DFT results

DFT (r2SCAN) gives Ce2Pt3Al5 [Cmc21] a ΔE_f of -1.02 eV/atom. r²SCANh gives TlKBr4 [No. 52] a ΔE_f of -1.12 eV/atom.